DFT-r2SCAN predicts that Dy3GaO6 in #36 (evaluated at temperature T = 600 K) has a phonon frequency below which 50% of the heat is carried of 53 1/cm and a phonon frequency below which 90% of the heat is carried of 150 1/cm.
DFT-r2SCAN gives Na2MgSiO4 in Pna21 (at 300 K) a phonon frequency below which 50% of the heat is carried of 61 1/cm and a phonon frequency below which 90% of the heat is carried of 292 1/cm.
r²SCAN+rVV10 gives BaCaZnP2 in Cmc21 (at 300 K) a phonon frequency below which 50% of the heat is carried of 42 1/cm and a phonon frequency below which 90% of the heat is carried of 120 1/cm.
DFT-r2SCAN predicts that Sr3Cu2O5 in #71 (evaluated at temperature T = 600 K) has a phonon frequency below which 50% of the heat is carried of 78 1/cm and a phonon frequency below which 90% of the heat is carried of 240 1/cm.